Task: estimate the HSE06 hybrid DFT result for PbGeF₆ [R3̄, #148].
Answer: calculated least direct gap 6.96 eV, density 4.71 g/cm³ and energy above competing phases -61 meV/atom

Q: What does r2SCAN meta-GGA give for Li₂Si₂O₅ [C2/c, #15]?
A: The calculated least direct gap is 5.93 eV.